First-principles data

We ran PET-OMat-S (machine-learned potential) on ordered AlAs0.5Sb0.5 (P3m1) ((0001) plane strained biaxially by -2%) (remark: without LO-TO splitting) and found that its highest optical phonon frequency at Γ is 352 1/cm.
When AlGaS3 (Cm) is calculated with MACE-MPA-0 (machine-learned potential) (remark: without LO-TO splitting), the highest optical phonon frequency at Γ is 447 1/cm.
We ran GGA-PBEsol on ordered Mg0.5Zn0.5SnO3 (R3) (remark: without LO-TO splitting) and found that its highest optical phonon frequency at Γ is 610 1/cm.
We ran GGA-PBE on GaLuO3 (Imm2) (remark: without LO-TO splitting) and found that its highest optical phonon frequency at Γ is 730 1/cm.